At the PBEsol+D3(BJ) level, lutetium silver sulfide (LuAgS2) [I41md, #109] shows an average electron effective mass of 0.23 m₀.
According to SCAN+rVV10, FeAsP [P2/m] has an average electron effective mass of 1.17 m₀.
At the DFT-PBEsol level, Ga4Al2AsSb5 [C2, #5] ((001) in-plane biaxial strain of -0.5%) shows an average electron effective mass of 0.04 m₀.
According to DFT-r2SCAN, ZnCd3TeSe3 [R3m, #160] has an average electron effective mass of 0.10 m₀.
At the mBJ level, potassium thallium oxide (KTlO) [C2/m, #12] shows an average electron effective mass of 0.49 m₀.
At the WC level, davemaoite (CaSiO3) [Pm-3m, #221] (uniaxial [001] strain of -4.5%, laterally clamped) shows an average electron effective mass of 0.44 m₀.
According to DFT-PBEsol, Cd4Te3Se [P-43m, #215] ((001) in-plane biaxial strain of -1.6%) has an average electron effective mass of 0.05 m₀.
According to DFT-PBEsol, potassium gallium hydride (K2GaH5) [P4/mmm, #123] has an average electron effective mass of 0.40 m₀.
At the DFT-PBEsol level, Cs4ZnCdSb2H2 [Pm] (-0.5% uniaxial strain along [001]) shows an average electron effective mass of 0.38 m₀.
At the rVV10 level, titanium chloride (TiCl2) [Fmm2, #42] ((010) in-plane biaxial strain of -0.5%) (remark: doubtful) shows an average electron effective mass of 1.14 m₀.
According to DFT-PBEsol, Hf2TiGeO8 [Cmmm, #65] has an average electron effective mass of 0.95 m₀.
According to mBJ, HfSiO4 [Cmmm, #65] ((010) in-plane biaxial strain of +1.2%) has an average electron effective mass of 0.58 m₀.